First-principles data

SiF4 adsorbed on the Mo(321) surface / r2SCAN+rVV10//rev-vdW-DF2 (remark: the same calculation in rev-vdW-DF2 missed its lab check) / adsorption energy ΔE_ads (exothermic negative): -0.43 eV / formation energy referenced to gas-phase HF, SiH4 and H2: -5.97 eV
HfCl4 at the β-Si3N4(0001) surface, 6.0 Si–H bonds and 6.0 NH per nm², associative (non-dissociative) adsorption at 0.67 nm⁻² / HSE06-D3//r2SCAN+rVV10 (remark: not checked against measurements) / adsorbate binding energy Eb (more negative = stronger binding): -0.89 eV
HCOOH adsorbed on amorphous Al2O3 with 7.2 OH per nm², coverage 0.90 per nm², intact / RPBE-D3//r2SCAN+rVV10 (remark: not checked against measurements; one small patch, and a learned potential made the glass; the surface is metastable, as it has a lower form; at best metastable, as a reacted form is lower in r2SCAN+rVV10) / adsorbate binding energy Eb (more negative = stronger binding): -1.00 eV
MeOH adsorbed on amorphous SiO2 with 4.1 Si-CH3 per nm², associative (non-dissociative) adsorption at 0.69 nm⁻² / r2SCAN+rVV10 (remark: not checked against measurements; one small patch, and a learned potential made the glass) / adsorbate binding energy Eb (more negative = stronger binding): -0.43 eV
NEt3 adsorbed on W(110), with half a layer of O in threefold hollows (2×1), associative (non-dissociative) adsorption at 0.88 nm⁻² / r2SCAN+rVV10 (remark: not checked against measurements) / adsorbate binding energy Eb (more negative = stronger binding): -0.91 eV
Ti(CH3CH(CH3)O)4 on Al-terminated Al3Ti(110) / RPBE//rev-vdW-DF2 (remark: the same calculation in rev-vdW-DF2 missed its lab check) / adsorption energy ΔE_ads (exothermic negative): -0.32 eV / reaction energy to form it from solid titanium and gaseous CH4, H2O and H2: 6.44 eV
F2/Si(100)-(2×1)-Cl (one Cl bonded to each dimer atom), associative (non-dissociative) adsorption at 0.85 nm⁻² / r2SCAN+rVV10 in VASP (remark: not checked against measurements; at best metastable, as a reacted form is lower in r2SCAN+rVV10) / adsorbate binding energy Eb (more negative = stronger binding): -0.14 eV
hydroxylated monoclinic HfO2(-111) (2.3 terminal OH and 2.3 bridging OH per nm²) with adsorbed WF6, associative (non-dissociative) adsorption at 0.76 nm⁻² / RPA@PBEsol//r2SCAN+rVV10 (remark: not checked against measurements) / adsorbate binding energy Eb (more negative = stronger binding): -2.43 eV
SiH2Cl2 on AlN(0001) where each top Al atom carries either NH2 (three in four) or NH3 (one in four), associative (non-dissociative) adsorption at 1.00 nm⁻² / rev-vdW-DF2//r2SCAN+rVV10 (remark: not checked against measurements; the slab has an unscreened polarization field) / adsorbate binding energy Eb (more negative = stronger binding): -0.32 eV
atomic N on Ru(0001)-(1×1)-H (H in fcc hollows), 0.99 adsorbates per nm² / vdW-DF2 (remark: not checked against measurements; at best metastable, as a reacted form is lower in r2SCAN+rVV10; a bond of the surface opens) / adsorbate binding energy Eb (more negative = stronger binding): -4.02 eV / adsorption energy relative to ½ N2: 1.10 eV
atomic F adsorbed on Si/Ti-terminated C54-TiSi2(131) (axes a < b < c) / RPBE//rev-vdW-DF2 (remark: the same calculation in rev-vdW-DF2 missed its lab check) / adsorption energy ΔE_ads (exothermic negative): -5.46 eV / formation energy referenced to gas-phase HF and H2: -1.78 eV
HCl on clean Ta(110), associative (non-dissociative) adsorption at 0.81 nm⁻² / r2SCAN+rVV10 (remark: this method missed its lab check; at best metastable, as a reacted form is lower in r2SCAN+rVV10) / adsorbate binding energy Eb (more negative = stronger binding): -0.35 eV
CH3CH2CH3(ads) on TiN(100) with N/Ti termination / r2SCAN+rVV10//rev-vdW-DF2 (remark: the same calculation in rev-vdW-DF2 missed its lab check) / adsorption energy ΔE_ads (exothermic negative): -0.43 eV / formation energy referenced to gas-phase CH4 and H2: 1.08 eV
CH2C(OH)CHCO adsorbed on the Pt(111) surface / RPBE//rev-vdW-DF2 (remark: the same calculation in rev-vdW-DF2 missed its lab check) / adsorption energy ΔE_ads (exothermic negative): -1.42 eV / formation energy referenced to gas-phase CH4, H2O and H2: 6.09 eV
Ir(acac)3 on the Si-covered Ir(111) surface (Si coverage 7.4 nm⁻²), 1.61 nm² cell, acac: acetylacetonate / r2SCAN+rVV10//rev-vdW-DF2 (remark: the same calculation in rev-vdW-DF2 missed its lab check on clean surfaces) / adsorption energy ΔE_ads (exothermic negative): -2.76 eV / change in adsorbate binding energy from the clean surface (positive = weakened, negative = strengthened): 0.30 eV
SiCl4 adsorbed on hydroxylated bixbyite Y2O3(111), with 3.1 bridging OH per nm², coverage 0.52 per nm², intact / ωB97M-V//r2SCAN+rVV10 (remark: not checked against measurements; at best metastable, as a reacted form is lower in r2SCAN+rVV10) / adsorbate binding energy Eb (more negative = stronger binding): -2.11 eV
CH3CN(ads) on CoAl(110) with Al/Co termination / rev-vdW-DF2 (remark: this method missed its lab check) / adsorption energy ΔE_ads (exothermic negative): -2.17 eV / formation energy referenced to gas-phase CH4, NH3 and H2: 1.24 eV
Ru(EtCp)2 adsorbed on Al-terminated RuAl(100) precovered with 14.9 Al per nm², slab cell with a surface area of 1.61 nm² / rev-vdW-DF2 (remark: this method missed its lab check on clean surfaces; the layer is metastable) / adsorption energy ΔE_ads (exothermic negative): -0.97 eV / change in adsorbate binding energy from the clean surface (positive = weakened, negative = strengthened): -0.22 eV
NH3 adsorbed on fluorinated monoclinic ZrO2(-111), with 18.0 F per nm², coverage 0.75 per nm², intact / r2SCAN+rVV10 (remark: not checked against measurements; the surface is metastable, as it has a lower form; a bond of the surface opens) / adsorbate binding energy Eb (more negative = stronger binding): -1.35 eV
AlI(ads) on Al3Sc(111) with Al/Sc termination / RPBE//rev-vdW-DF2 (remark: the same calculation in rev-vdW-DF2 missed its lab check) / adsorption energy ΔE_ads (exothermic negative): -1.86 eV / E_form (ref. Al(s), HI(g), H2(g)): -1.46 eV
HCl adsorbed on the clean InAs(110) surface, associative (non-dissociative) adsorption at 0.64 nm⁻² / HSE06-D3//r2SCAN+rVV10 (remark: the same calculation in r2SCAN+rVV10 missed its lab check) / adsorbate binding energy Eb (more negative = stronger binding): -0.57 eV
Ni(CO)4 on Ni-terminated δ-Ni2Si(100), axes b < a < c / optB88-vdW//rev-vdW-DF2 (remark: the same calculation in rev-vdW-DF2 missed its lab check; some starts fell apart, so it may be short-lived) / adsorption energy ΔE_ads (exothermic negative): -2.09 eV / reaction energy to form it from solid nickel and gaseous CH4, H2O and H2: 5.68 eV
MeOH adsorbed on bare θ-TaN(0001), ending in Ta, coverage 1.12 per nm², intact / r2SCAN+rVV10 (remark: this method missed its lab check; the surface is metastable, as it has a lower form; at best metastable, as a reacted form is lower in r2SCAN+rVV10) / adsorbate binding energy Eb (more negative = stronger binding): -1.12 eV
SiH3(NEt2) adsorbed on bare NiSi(010), in the setting Pnma, whose b is the shortest axis, associative (non-dissociative) adsorption at 0.89 nm⁻² / rev-vdW-DF2 (remark: not checked against measurements; may include a relaxation of the slab itself; the thin slab distorts; the surface is metastable, as it has a lower form) / adsorbate binding energy Eb (more negative = stronger binding): -1.98 eV
adsorbed NH on clean CoSi2(111) with a Si–Co–Si triple layer as the outermost layer, associative (non-dissociative) adsorption at 0.91 nm⁻² / rev-vdW-DF2 (remark: not checked against measurements; a bond of the surface opens) / adsorbate binding energy Eb (more negative = stronger binding): -4.81 eV
Al(C2H5)2I adsorbed on Al-terminated Al3Ta(110) / optB88-vdW//rev-vdW-DF2 (remark: the same calculation in rev-vdW-DF2 missed its lab check; some starts fell apart, so it may be short-lived) / adsorption energy ΔE_ads (exothermic negative): -1.77 eV / reaction energy to form it from solid aluminum and gaseous CH4, HI and H2: -0.15 eV
Zn(iPr-amd)(C2H5) adsorbed on Cu(111), iPr-amd: N,N'-diisopropylacetamidinate / optB88-vdW//rev-vdW-DF2 (remark: the same calculation in rev-vdW-DF2 missed its lab check; some starts fell apart, so it may be short-lived) / adsorption energy ΔE_ads (exothermic negative): -1.68 eV / reaction energy to form it from solid zinc and gaseous CH4, NH3 and H2: 6.92 eV
TMA on the clean RuO2(110) surface, associative (non-dissociative) adsorption at 0.85 nm⁻² / r2SCAN+rVV10 (remark: this method missed its lab check; the slab's magnetism is unchecked; the slab's magnetism is probably much exaggerated; counts from the monomer, though the vapour can be largely dimers; at best metastable, as a reacted form is lower in r2SCAN+rVV10) / adsorbate binding energy Eb (more negative = stronger binding): -2.63 eV
ZrCp(NMe2)3 adsorbed on bare MgO(100), associative (non-dissociative) adsorption at 0.71 nm⁻² / ωB97M-V//r2SCAN+rVV10 (remark: not checked against measurements; a bond of the surface opens) / adsorbate binding energy Eb (more negative = stronger binding): -1.36 eV
AlCl3 adsorbed on bare Ti(0001), coverage 0.84 per nm², intact / r2SCAN+rVV10 (remark: this method missed its lab check; may include a change of the slab's magnetic state; the slab's magnetism is unchecked; the slab's magnetism is probably much exaggerated; counts from the monomer, though the vapour can be largely dimers; at best metastable, as a reacted form is lower in r2SCAN+rVV10) / adsorbate binding energy Eb (more negative = stronger binding): -3.17 eV
Rh(acac)(CO)2 adsorbed on Rh(211), acac: acetylacetonate / rev-vdW-DF2 (remark: this method missed its lab check; some starts fell apart, so it may be short-lived) / adsorption energy ΔE_ads (exothermic negative): -4.12 eV / reaction energy to form it from solid rhodium and gaseous CH4, H2O and H2: 5.61 eV
CH2CCCCH2 adsorbed on Ru/Si-terminated CsCl-type RuSi(110) / r2SCAN+rVV10//rev-vdW-DF2 (remark: the same calculation in rev-vdW-DF2 missed its lab check) / adsorption energy ΔE_ads (exothermic negative): -2.78 eV / formation energy referenced to gas-phase CH4 and H2: 7.35 eV